First-principles data

compound  case  functional  remark  result
reaction HCN* → CN* + H* on Si-terminated ZrSi2(021) (axes c < a < b)  -  r2SCAN+rVV10//rev-vdW-DF2  the same calculation in rev-vdW-DF2 missed its lab check; the surface itself rearranges  activation barrier from the adsorbed reactant 1.32 eV; energy of the transition state relative to the gas-phase reactant -0.61 eV
the reaction AlH3(N(CH3)3)* → AlH3* + N(CH3)3* on Ir(111) precovered with 11.6 Al per nm²  1.03 nm² cell  RPBE//rev-vdW-DF2  the surface itself rearranges; an adsorbed state may be short-lived; the barrier may be too high, as the path starts above the reactants' lowest state; the saddle has no imaginary mode on a rigid slab; the search may have missed a lower arrangement of the layer  activation barrier from the adsorbed reactant 0.44 eV
Ru(C<sub>2</sub>H<sub>5</sub>)(ads) → Ru(C<sub>2</sub>H<sub>4</sub>)(ads) + H(ads) on the Ru(0001) surface  -  r2SCAN+rVV10//rev-vdW-DF2  the same calculation in rev-vdW-DF2 missed its lab check; the barrier may be too low, as DFT didn't follow the whole path  activation barrier from the adsorbed reactant 0.15 eV
c-[C(CH<sub>2</sub>CH<sub>3</sub>)(O)CHCHCHCH]* → CH<sub>3</sub>CH<sub>2</sub>C(O)CHCHCHCH* on Mo(110)  -  r2SCAN+rVV10//rev-vdW-DF2  the same calculation in rev-vdW-DF2 missed its lab check  activation barrier from the adsorbed reactant 0.58 eV